Formula	Space group	Case	Theory	Remark	Energy of formation [eV]
rhombohedral BFO	-	neutral Fe on the Bi site (FeBi), 30-atom cell, from the pure elements	DFT-PBE	-	1.04
GaAl5N6	R3	neutral missing Al atom (VAl) (site 1 of 3), 48-atom cell, from the pure elements	PET-OMat-S (machine-learned potential)	-	9.40
BaRh2AsP	I4mm	neutral missing Ba atom (VBa), 25-atom cell, from the pure elements	DFT-PBEsol	-	2.52
Na3Bi	Fm-3m	neutral Na vacancy (next to 4 Bi and 4 Na), 32-atom cell, Bi-rich	TPSS	doubtful: it includes the strain energy of another functional's geometry	0.20
spinel trinickel tetrasulfide	-	neutral S self-interstitial (S_i), 28-atom cell, S-rich	SCAN	doubtful: it includes the strain energy of another functional's geometry	2.48
cobalt disilicide	I4/mmm	neutral Co self-interstitial (Co_i), under -1.2% of biaxial strain in the (001) plane, 24-atom cell, Si-rich	DFT-PBE	-	1.12
PdAuSn8	C2	neutral interstitial H (H_i), 30-atom cell, from the pure elements	DFT-r2SCAN	doubtful: it includes the strain energy of another functional's geometry	0.55
ordered LiTa0.5Nb0.5O3	R3	neutral missing Li atom (VLi) (site 1 of 2), 40-atom cell, from the pure elements	DFT-PBE	doubtful: it includes the strain energy of another functional's geometry	5.07
TiHfCN	R3m	neutral C on the N site (CN), 28-atom cell, from the pure elements	PET-OMat-S (machine-learned potential)	-	1.73
Hf2Mn	Fd-3m	neutral missing Hf atom (VHf) (6-fold site), 24-atom cell, Hf-rich	PET-OMat-S (machine-learned potential)	-	2.51
Ge7C	P-43m	neutral missing Ge atom (VGe) (next to 4 Ge), 32-atom cell, C-rich	DFT-PBEsol	-	1.54
ordered GaP0.5Sb0.5	P-4m2	neutral P on the Sb site (PSb), under +1% of biaxial strain in the (001) plane, 32-atom cell, from the pure elements	DFT-PBEsol	-	-0.58
Al6C3N2	R-3m	neutral missing C atom (VC) (4-fold site), 33-atom cell, from the pure elements	DFT-PBE	-	2.22
Sn5SiGe6	P31m	neutral missing Ge atom (VGe) (site 1 of 3), 36-atom cell, from the pure elements	PET-OMat-S (machine-learned potential)	-	1.76
ilmenite-type MnNiO3	-	neutral O self-interstitial (O_i), 40-atom cell, from the pure elements	r2SCAN+rVV10	doubtful: it includes the strain energy of another functional's geometry	2.84
InAl2AsSb2	I-4m2	neutral missing As atom (VAs), 30-atom cell, from the pure elements	DFT (LDA)	doubtful	3.54
disodium metasilicate	Cm	neutral missing Si atom (VSi), 36-atom cell, from the pure elements	DFT-PBEsol	doubtful: it relaxed to a cell whose proportions differ from the given one's by over 8%	11.70
TiSnGe2O8	Cmmm	neutral Sn-on-Ge antisite, 24-atom cell, from the pure elements	MACE-MPA-0 (machine-learned potential)	-	0.09
ZrTaC2	R-3m	neutral missing Ta atom (VTa), 28-atom cell, from the pure elements	SevenNet-0 (machine-learned potential)	-	5.33
SbNiO3	R3	neutral missing Sb atom (VSb) (site 2 of 2), 40-atom cell, from the pure elements	r2SCAN+rVV10	doubtful: it includes the strain energy of another functional's geometry	1.93
LaCu2	P6/mmm	neutral La vacancy, 36-atom cell, La-rich	DFT-PBEsol	-	3.53
SrHfSb2Te2	Pmm2	neutral Sr on the Te site (SrTe) (9-fold site), under -0.75% of biaxial strain in the (100) plane (on the ordered crystal's own axes), 24-atom cell, from the pure elements	DFT-PBEsol	-	1.64
KLaTi2O6	P4/mmm	neutral O vacancy (site 2 of 3), 40-atom cell, from the pure elements	MACE-MPA-0 (machine-learned potential)	-	4.61
4H-carborundum	-	neutral C self-interstitial (C_i), 32-atom cell, C-rich	DFT-PBEsol	doubtful: it includes the strain energy of another functional's geometry	6.89
stannite CCdTS	I-42m	neutral Sn self-interstitial (Sn_i), 32-atom cell, from the pure elements	TPSS	doubtful: it includes the strain energy of another functional's geometry	2.30
tetragonal scheelite bismuth orthovanadate	I41/a	neutral vanadium self-interstitial, 24-atom cell, from the pure elements	DFT-r2SCAN	-	-0.24
TiTa3Nb2C3	Cm	neutral Ta vacancy (site 3 of 3), 27-atom cell, from the pure elements	DFT-r2SCAN	-	5.08
TiSnS3Se	P3m1	neutral missing Ti atom (VTi), 24-atom cell, from the pure elements	MACE-MPA-0+D3(BJ) (machine-learned potential)	-	6.26
MoSiC2	P63mc	neutral missing Mo atom (VMo), 32-atom cell, from the pure elements	PET-OMat-S (machine-learned potential)	-	2.45
WSSe	-	neutral S on the W site (SW) in a sheet, 36-atom cell, from the pure elements	MACE-MPA-0+D3(BJ) (machine-learned potential)	-	3.84
Na5C3N6	Im-3m	neutral N on the C site (NC), 28-atom cell, from the pure elements	MACE-MPA-0 (machine-learned potential)	-	-0.29
ordered MgSn0.5Si0.5N2	I-4	neutral Mg on the Si site (MgSi), 40-atom cell, from the pure elements	DFT-PBEsol	-	5.89